trigonal Nb<sub>3</sub>SI<sub>6</sub>Br (space group #156) was studied in r2SCAN+rVV10, where its volume equals 30.2 Å³ per atom.

Within DFT (r2SCAN), hexagonal Hf<sub>3</sub>Zr<sub>3</sub>NiSn<sub>2</sub> (space group #189) is found to have a volume of 21.1 Å³ per atom.